Calculated properties

When one impact of a neutral 50 eV Ar atom on bare (0001) surface of β-Si₃N₄ in a reconstructed form (off-normal angle 55°, line of incidence missing N at 0.5 Å below the top by 0.82 Å and Si at 1.9 Å below the top by 1.53 Å, substrate at 0 K) is calculated with r2SCAN molecular dynamics (remark: one trajectory, not a mean), the kinetic energy of the atoms remaining in or on the target in the last MD frame (554 fs) is 5.11 eV, the ΔE_pot at end of run (554 fs) is 9.56 eV and the energy extracted by the damping forces emulating the rest of the solid over the whole 554 fs run is 31.44 eV.
We ran r2SCAN molecular dynamics on one impact of a neutral 35 eV Ar atom on a-SiO₂ surface with 4.1 Si-CH₃ moieties per nm² (0° incidence, targeted 0.1 Å from the center of the widest gap between the uppermost atoms, passing 1.83 Å from O at −1.7 Å and 1.53 Å from O at −2.5 Å relative to the top, 0 K slab) (remark: the total energy wasn't well conserved; one trajectory, not a mean; a learned potential made the glass) and found that its kinetic energy of the atoms remaining in or on the target in the last MD frame (672 fs) is 5.55 eV, its ΔE_pot at end of run (672 fs) is 4.35 eV and its energy extracted by the damping forces emulating the rest of the solid over the whole 672 fs run is 25.68 eV.
We ran r2SCAN molecular dynamics on one impact of a neutral 25 eV Ar atom on hydroxylated monoclinic HfO2(001), with 7.6 bridging OH per nm², after adding 7.6 HF per nm² (incident along the normal, on a line that passes 1.80 Å from H 0.1 Å above the top and 0.96 Å from F 0.9 Å below the top, slab at 0 K) (remark: the total energy wasn't well conserved; one trajectory, not a mean) and found that its kinetic energy of the atoms remaining in or on the target in the last MD frame (330 fs) is 7.62 eV, its ΔE_pot at end of run (330 fs) is 10.59 eV and its energy extracted by the damping forces emulating the rest of the solid over the whole 330 fs run is 6.19 eV.
When one impact of a neutral 25 eV He atom on clean W(100) surface (normal incidence, impact line 0.55 Å from a top W atom and 1.49 Å from another W atom 1.5 Å below the top, slab at 0 K) is calculated with r2SCAN molecular dynamics (remark: one trajectory, not a mean), the kinetic energy of the atoms remaining in or on the target in the last MD frame (97 fs) is 0.42 eV, the ΔE_pot at end of run (97 fs) is 0.84 eV and the energy extracted by the damping forces emulating the rest of the solid over the whole 97 fs run is 0.02 eV.
When one impact of a neutral 50 eV Ar atom on bare TiN(100) surface (along the surface normal, aimed 0.1 Å off the outermost atom (N), line of flight 0.10 Å from N at the top and 0.10 Å from Ti 2.2 Å down from the top, substrate at 0 K) is calculated with r2SCAN molecular dynamics (remark: one trajectory, not a mean), the kinetic energy of the atoms remaining in or on the target in the last MD frame (531 fs) is 8.94 eV, the ΔE_pot at end of run (531 fs) is 9.19 eV and the energy extracted by the damping forces emulating the rest of the solid over the whole 531 fs run is 24.80 eV.
We ran r2SCAN molecular dynamics on one impact of a neutral 25 eV H atom on bare Mo(110) (incident along the normal, on a line that passes 0.87 Å from Mo at the top and 0.84 Å from Mo 2.1 Å below the top, slab at 0 K) (remark: the slab is thin for this impact; one trajectory, not a mean; leaves out the loss to the electrons, which may be larger) and found that its kinetic energy of the atoms remaining in or on the target in the last MD frame (57 fs) is 24.82 eV, its ΔE_pot at end of run (57 fs) is -0.17 eV and its energy extracted by the damping forces emulating the rest of the solid over the whole 57 fs run is 0.07 eV.
We ran r2SCAN molecular dynamics on one impact of a neutral 5 eV F atom on dimerized Si(100) (2×1) with a single F chemisorbed on every dimer atom (incident at 0° to the surface normal, trajectory 1.31 Å and 0.63 Å from two Si atoms at depths of 2.5 Å and 3.9 Å below the top respectively, 0 K slab) (remark: one trajectory, not a mean) and found that its kinetic energy of the atoms remaining in or on the target in the last MD frame (280 fs) is 3.54 eV, its ΔE_pot at end of run (280 fs) is 0.57 eV and its energy extracted by the damping forces emulating the rest of the solid over the whole 280 fs run is 0.84 eV.
When one impact of a neutral 5 eV Cl atom on bare Ru(0001) (incident along the normal, on a line that passes 0.77 Å from Ru at the top and 1.30 Å from Ru 2.0 Å below the top, slab at 0 K) is calculated with r2SCAN molecular dynamics (remark: the total energy wasn't well conserved; one trajectory, not a mean), the kinetic energy of the atoms remaining in or on the target in the last MD frame (395 fs) is 3.34 eV, the ΔE_pot at end of run (395 fs) is -0.54 eV and the energy extracted by the damping forces emulating the rest of the solid over the whole 395 fs run is 2.05 eV.
When one impact of a neutral 35 eV Ar atom on rearranged form of amorphous Al2O3 with F (incident along the normal, aimed at a point 0.1 Å from the highest atom, which is F, on a line that passes 0.07 Å from F 1.3 Å above the top and 0.98 Å from Al at the top, slab at 0 K) is calculated with r2SCAN molecular dynamics (remark: one trajectory, not a mean; a learned potential made the glass), the kinetic energy of the atoms remaining in or on the target in the last MD frame (334 fs) is 9.86 eV, the ΔE_pot at end of run (334 fs) is 11.74 eV and the energy extracted by the damping forces emulating the rest of the solid over the whole 334 fs run is 12.75 eV.